First-principles data

crystal & space group & system & functional & computed band gap [eV] \\
\hline
Sn$_{2}$Ge$_{2}$SeTe$_{3}$ & Cm, no. 8 & uniaxially strained by -3% along [001], zero transverse strain & GGA-PBE & 0.19 \\
HfTi$_{3}$N$_{4}$ & C2/m, no. 12 & ε$_{biax}$ = -3% in the (100) plane & r²SCAN+rVV10 & 0.00 \\
CdZn6O7 & Imm2 & +2.4% biaxial strain in the (010) plane & LDA & 0.23 \\
BaSrMgWO$_{6}$ & F-43m, no. 216 & - & GGA-PBEsol & 2.82 \\
GeSi$_{2}$C$_{2}$Sn & Cm, no. 8 & ε_[010] = +0.5%, uniaxial & GGA-PBEsol & 0.00 \\
CdPbS$_{2}$ & P4/mmm, no. 123 & at a pressure of 4 GPa & LDA & 0.00 \\
HgZn$_{2}$SeTe$_{2}$ & P3m1, no. 156 & ε$_{biax}$ = -3.6% in the (0001) plane & GGA-PBEsol & 0.00 \\
Pb$_{8}$S$_{7}$Se & P2/m, no. 10 & ε$_{biax}$ = -1.5% in the (001) plane & GGA-PBEsol & 0.00 \\
Fe$_{3}$Co$_{2}$Pt & P4/mmm, no. 123 & - & r²SCAN & 0.00 \\
SnSi$_{5}$C$_{6}$ & P3m1, no. 156 & at a pressure of 4.5 GPa & HSE06@PBE & 1.51 \\
Al$_{4}$PAs$_{2}$Sb & Pmm2, no. 25 & ε_[001] = -0.5%, uniaxial & HSE06@PBE & 1.59 \\
PbBr2 & - & sheet & GGA-PBEsol & 2.63 \\